rev-vdW-DF2 gives adsorbed SiH2I on CoSi(100) (mixed Co/Si termination, CO precoverage 3.4 nm⁻²) (1.17 nm² cell) a shortest bond from adsorbate Si to surface Co of 2.23 Å, a shortest bond from adsorbate Si to surface Si of 2.68 Å, a shortest bond from adsorbate H to surface Co of 1.58 Å, a shortest bond from adsorbate I to surface Co of 2.63 Å, a shortest bond from adsorbate I to surface Si of 3.06 Å and a longest Si-H bond length within the adsorbate of 1.75 Å.